{"compound": "TaMoN2", "space_group": "P-3m1", "system": "(10-10) surface, 7.4 Å film", "method": "GGA-PBEsol", "density of states within about 0.2 eV of the Fermi level [states/eV per atom]": 0.442}
{"compound": "W2MoSi6 (100)", "space_group": "C2/m", "system": "slab thickness = 7.9 Å", "method": "GGA-PBE", "density of states within about 0.2 eV of the Fermi level [states/eV per atom]": 0.578}
{"compound": "TiVP2Te6", "space_group": "C2", "method": "rVV10", "density of states within about 0.2 eV of the Fermi level [states/eV per atom]": 0.482, "spin polarisation near the Fermi level [%]": 16.21, "largest spin moment on one atom [μB]": 1.884}
{"compound": "SnSi2CGe2 (100)", "space_group": "I-4m2", "system": "slab thickness = 7.3 Å", "method": "r²SCAN", "remark": "doubtful", "density of states within about 0.2 eV of the Fermi level [states/eV per atom]": 0.338}
{"compound": "Pt3Au2Cu (100)", "space_group": "C2/m", "system": "slab thickness = 17.0 Å", "method": "GGA-PBE", "density of states within about 0.2 eV of the Fermi level [states/eV per atom]": 0.575}
{"compound": "ThAl2", "space_group": "P6/mmm", "system": "(11-20) surface, 6.6 Å film", "method": "GGA-PBEsol", "density of states within about 0.2 eV of the Fermi level [states/eV per atom]": 0.962}
{"compound": "Mo2AsP", "space_group": "Pmn21", "system": "(100) surface, 9.8 Å film", "method": "GGA-PBEsol", "density of states within about 0.2 eV of the Fermi level [states/eV per atom]": 0.637}
{"compound": "Ni2In3 (0001)", "space_group": "P-3m1", "system": "slab thickness = 10.6 Å", "method": "WC", "density of states within about 0.2 eV of the Fermi level [states/eV per atom]": 0.468}